Computed values

Calculations on a neutral gold vacancy (V<sub>Au</sub>) in palladium gold arsenide (Pd<sub>5</sub>AuAs) [P4/mmm, #123] (28-atom cell, chemical potentials of the pure elements) with r2SCAN+SOC (remark: doubtful: it includes the strain energy of another functional's geometry) yield a ΔE<sub>f</sub> of 1.75 eV.
Calculations on a neutral Sc-on-Hf antisite (next to 12 Al, 3 Hf and 1 Sc) in ScHf3Al8 [P3m1] (36-atom cell, from the pure elements) with MS-PBEl (remark: doubtful: it includes the strain energy of another functional's geometry) yield a ΔE<sub>f</sub> of 0.07 eV.
With PBEsol, we obtain for a neutral scandium vacancy (V<sub>Sc</sub>) (next to 4 Cu and 8 Sc) in Sc-Cu compound Sc<sub>5</sub>Cu<sub>2</sub> [C2/c, #15] (Sc-rich case, periodic cell with 28 atoms) a ΔE<sub>f</sub> of 1.55 eV.
With SCAN+rVV10, we obtain for a neutral indium vacancy (V<sub>In</sub>) (site 4 of 4) in In<sub>4</sub>NAs<sub>3</sub> [P2<sub>1</sub>, #4] (32-atom cell, chemical potentials of the pure elements) (remark: doubtful: it includes the strain energy of another functional's geometry) a ΔE<sub>f</sub> of 1.47 eV.
Calculations on neutral niobium on the zirconium site (Nb<sub>Zr</sub>) (site 1 of 2) in zirconium niobium nitride (Zr<sub>3</sub>Nb<sub>2</sub>N<sub>5</sub>) [C2/m, #12] (30-atom cell, chemical potentials of the pure elements) with rev-vdW-DF2 (remark: doubtful: it includes the strain energy of another functional's geometry) yield a ΔE<sub>f</sub> of 1.63 eV.
Calculations on a neutral Ag-on-Sb antisite (site 2 of 2) in AgSbTe2 [P-3m1] (36-atom cell, from the pure elements) with r2SCAN+SOC (remark: doubtful: it includes the strain energy of another functional's geometry) yield a ΔE<sub>f</sub> of -0.67 eV.
With PBEsol, we obtain for a neutral iron vacancy (V<sub>Fe</sub>) in barium lanthanum iron sulfide (BaLa<sub>2</sub>FeS<sub>5</sub>) [I4/mcm, #140] (36-atom cell, chemical potentials of the pure elements) (remark: doubtful: it relaxed to a cell whose proportions differ from the given one's by over 8%) a ΔE<sub>f</sub> of 1.08 eV.
With r2SCAN, we obtain for a neutral nitrogen vacancy (V<sub>N</sub>) (site 5 of 7) in gallium aluminum nitride (Ga<sub>6</sub>AlN<sub>7</sub>) [Cm, #8] (28-atom cell, chemical potentials of the pure elements) a ΔE<sub>f</sub> of 4.14 eV.
With r2SCAN, we obtain for neutral palladium on the iridium site (Pd<sub>Ir</sub>) (4-fold site) in Y-Ir-Pd-Ga compound Y<sub>2</sub>Ir<sub>3</sub>PdGa<sub>4</sub> [P-4m2, #115] (30-atom cell, chemical potentials of the pure elements) a ΔE<sub>f</sub> of -0.15 eV.
Calculations on a neutral oxygen vacancy (V<sub>O</sub>) (next to 2 Cd, 2 Mg and 2 Zn) in magnesium cadmium zinc oxide (Mg<sub>6</sub>CdZnO<sub>8</sub>) [Cmmm, #65] (32-atom cell, chemical potentials of the pure elements) with r2SCAN+rVV10 yield a ΔE<sub>f</sub> of 4.38 eV.
Calculations on the neutral oxygen interstitial (O<sub>i</sub>) in WGeSi [I4mm, #107] (36-atom cell, chemical potentials of the pure elements) with OFR2 (remark: doubtful: it includes the strain energy of another functional's geometry) yield a ΔE<sub>f</sub> of 1.35 eV.
Calculations on a neutral Sn-on-Pt antisite in SnPtS4 [P3m1] (24-atom cell, from the pure elements) with SCAN (remark: doubtful: it includes the strain energy of another functional's geometry) yield a ΔE<sub>f</sub> of 0.11 eV.
Calculations on a neutral Zn vacancy in Ca2Rh3Zn [R-3m] (24-atom cell, from the pure elements) with r2SCAN yield a ΔE<sub>f</sub> of 2.38 eV.
With SevenNet-l3i5 (machine-learned potential), we obtain for the neutral nitrogen interstitial (N<sub>i</sub>) in palladium nickel germanide (PdNiGe) [P4/nmm, #129] (24-atom cell, chemical potentials of the pure elements) (remark: doubtful) a ΔE<sub>f</sub> of 2.13 eV.
Calculations on a neutral Zn vacancy (5-fold site) in La3ScZn4 [P4/mmm] (32-atom cell, from the pure elements) with optB88-vdW (remark: doubtful: it includes the strain energy of another functional's geometry) yield a ΔE<sub>f</sub> of 1.51 eV.
Calculations on a neutral tellurium vacancy (V<sub>Te</sub>) (next to 2 Hf and 1 Zr) in HfZrSe<sub>3</sub>Te [Pm, #6] (24-atom cell, chemical potentials of the pure elements) with PET-OMat-S+D3(BJ) (machine-learned potential) yield a ΔE<sub>f</sub> of 2.81 eV.